Simulation summary

crystal; space group; case; method; remark; result
the reaction Hf(NH2)F* → HfF* + NH2* on Hf/N-terminated HfN(100); -; -; optB88-vdW//rev-vdW-DF2; this method puts whole depositions too far uphill; reaction energy relative to isolated adsorbed species, without coadsorbate interactions 1.41 eV
monolayer SnS in the SnS-type structure; -; at +4% strain along the zigzag axis with the other axis held, in a form that is relaxed from a start with the two planes slid opposite ways, and the metals close together between the chalcogens, on the polar form's lattice; GGA-PBEsol; "not checked against measurements; the polar form is unstable"; ΔE vs. the polar structure 456.60 meV per 4-atom cell
hydroxylated monoclinic HfO2(-111), with 2.3 terminal OH and 2.3 bridging OH per nm²; -; "C atom (in C13H17Hf; bonded to H, 2 C and Hf; one of 8 alike) of the adsorbed product of the step O-H* + Hf(MeCp)2Me(OMe) → O-Hf(MeCp)2Me* + MeOH, coverage 0.76 per nm²"; HSE06 ΔSCF on r2SCAN+rVV10 geometries; "not checked against measurements; the product may have lower forms"; core-level C 1s binding-energy shift (relative to C bonded to H, 2 C and Hf in gaseous Hf(MeCp)2Me(OMe), a mean over 4 such atoms) -0.25 eV
amorphous Al₂O₃ surface with 7.2 fluorine atoms per square nanometer; -; etch step *AlF2 + *O + HF(g) + HF(g) → *AlF2-F + *O-H + HF(g) (HF splitting its H-F bond over AlF2 and O, with a second HF as the proton's relay), Al site, starting bond distances to F/F/O/O = 1.65/1.72/1.79/1.82 Å, 1.11 nm² cell; RPBE//r2SCAN+rVV10; "not checked against measurements; a higher saddle may lie on the way; a lower path may exist; one patch of a glass that a learned potential made; one site of one small amorphous model; the barrier may be largely the molecule's release from another site; the surface is metastable, as it has a lower form"; "forward barrier from the adsorbed state 1.13 eV; TS energy relative to isolated reactants -0.09 eV; transition-state energy relative to the adsorbed products 0.12 eV"
Ge (Fd-3m) with S on 0.781% of the Ge sites (3.4×10²⁰ cm⁻³); -; periodic array of neutral dopants, at the undoped r2SCAN lattice, no spin-orbit coupling, conduction band edge taken at L; HSE06 on r2SCAN geometries; "not checked against measurements; the band edge that is followed isn't the host's outermost in this method"; calculated host E_g without dopants 0.736 eV
4H-silicon carbide; P6₃mc; F substitutional on C adjacent to a vanadium substitutional on Si, 4H polytype, charge -1, spin 3/2, on the hexagonal site of Si and the quasi-cubic site of C, about Cs symmetry, nucleus: Si with 4 C at 1.84 to 1.91 Å, 3.17 Å from the atom with the most spin, mean of 2 alike; DD-PBE0 on HSE06 geometries; the isotropic part lacks core polarization; "isotropic hyperfine interaction with the ²⁹Si nucleus -8.64 MHz; b(²⁹Si) (A∥ = a + 2b) -0.70 MHz"
InGaZnO₄ (amorphous, low density, 4.75 g/cm³); -; "O atom (neighbours Ga at 1.89 Å (which has 4 O), Zn at 2.00 Å (2 O), Zn at 2.13 Å (4 O), In at 2.21 Å (5 O); 2.5 Å from the defect) at an O vacancy (charge 0; the missing O was bonded to 2 In and 1 Zn; nearest metals Zn at 1.6 Å, In at 1.9 Å, In at 2.5 Å, Ga at 3.0 Å and Ga at 3.5 Å)"; r2SCAN with half a core hole; "such values missed their lab check; a learned potential made the glass"; "oxygen K-edge absorption threshold shift ΔE relative to the same atom in the absence of the defect -0.74 eV; change in oxygen K-edge X-ray absorption centroid energy from that of the same atom without the defect -0.17 eV"
amorphous Ga-Zn oxide (Ga:Zn = 2:1); -; "O atom (bonded to 3 Ga; 3.29 Å from the defect) at an O vacancy (charge +2; the missing O was bonded to 2 Ga and 1 Zn; nearest metals Ga at 1.9 Å, Ga at 2.1 Å, Zn at 2.5 Å, Ga at 3.4 Å and Ga at 3.5 Å)"; HSE06 on r2SCAN geometries; "such values missed their lab check; a learned potential made the glass"; ¹⁷O C_Q 5.25 MHz
amorphous La2O3 on amorphous HfO2; -; "O atom (bonded to 4 La at 2.30 to 3.02 Å; 2.8 Å from the defect's centre; 3.0 Å into the amorphous La2O3 from the interface) at an O vacancy (charge 0; 3.5 Å into the amorphous La2O3 from the interface) in a stack"; HSE06 ΔSCF; "atoms' shifts narrowly missed their lab check; one small model of the interface; includes a wider rearrangement of the stack; atoms move off their sites; the atoms were relaxed in a higher electronic state"; O 1s binding energy shift relative to the average inside the defect-free amorphous La₂O₃ -0.11 eV
reaction Si2H6* → 2 SiH3* on Si-terminated C54-TiSi2(111) precovered with 5.9 I per nm²; -; surface cell area 1.36 nm²; harmonic transition-state theory on RPBE//rev-vdW-DF2; "the layer has a lower arrangement that the search missed; the saddle has no imaginary mode on a rigid slab; the surface itself rearranges; the layer rearranges into a higher form than its reference, and a lower one may exist"; log10 of the reactive sticking probability at 300 °C, assuming no blocking by the layer -26.5
pristine AlN (101̄0) facet; -; C atom (bonded to 2 F and C) of intact adsorbed hexafluorobutadiene, areal coverage of 1.08 per square nanometer; r2SCAN ΔSCF on r2SCAN+rVV10 geometries; "not checked against measurements; at best metastable, as a reacted form is lower; less sure, as electrons probably drifted into a level that the hole pulls down"; "C 1s BE shift (reference: C attached to C and 2 F in C₄F₆ vapor) -1.39 eV; core-hole screening contribution to the C 1s binding energy shift with respect to C bound to 2 F and another C in gaseous C₄F₆ -1.33 eV"
the aqueous cleavage of the Si-O bond of SiF3-OHf(OH)3 (a cluster model of a silicate of Hf) by F⁻; -; 3 further explicit waters, etchant at 1 mol/L, associative path; LC-ωPBE-D3(BJ)/SMD//B3LYP-D4; "this method missed its lab check; includes the metal's uptake of water; the metal may hold too few waters; forms with a further bridge, which can be much lower, were left out"; "free energy of adduct intermediate IM3 with respect to the isolated reactants at 25 °C -57.9 kJ/mol; Gibbs free energy of the fourth transition state (Si-O bond cleavage) relative to the separated reactants at 25 °C -16.4 kJ/mol; ΔG_PC relative to isolated reactants (T = 25 °C) -37.7 kJ/mol"